Formula; Space group; Method; Result
Sn₃La₅; P6₃/mcm, no. 193; DFT-r2SCAN; "sum of the elastic compliance constants s11 and s12 at 0 K 9.93 1/TPa; elastic compliance constant s13 at T = 0 K -4.60 1/TPa; elastic compliance constant s33 at T = 0 K 19.9 1/TPa"
Ta3N5; Cmcm; DFT-r2SCAN; "elastic compliance constant s11 at T = 0 K 3.62 1/TPa; elastic compliance constant s22 at T = 0 K 3.23 1/TPa; elastic compliance constant s33 at T = 0 K 2.97 1/TPa; elastic compliance constant s12 at T = 0 K -1.49 1/TPa; elastic compliance constant s13 at T = 0 K -1.04 1/TPa; elastic compliance constant s23 at T = 0 K -0.42 1/TPa"
SnIn₂CdAs₄; I-42m, no. 121; r²SCAN+rVV10; "sum of the elastic compliance constants s11 and s12 at 0 K 13.7 1/TPa; elastic compliance constant s13 at T = 0 K -8.02 1/TPa; elastic compliance constant s33 at T = 0 K 21.9 1/TPa"
α-ZrSi; -; DFT-r2SCAN; "elastic compliance constant s11 at T = 0 K 5.48 1/TPa; elastic compliance constant s22 at T = 0 K 5.16 1/TPa; elastic compliance constant s33 at T = 0 K 3.69 1/TPa; elastic compliance constant s12 at T = 0 K -2.12 1/TPa; elastic compliance constant s13 at T = 0 K -0.89 1/TPa; elastic compliance constant s23 at T = 0 K -0.73 1/TPa"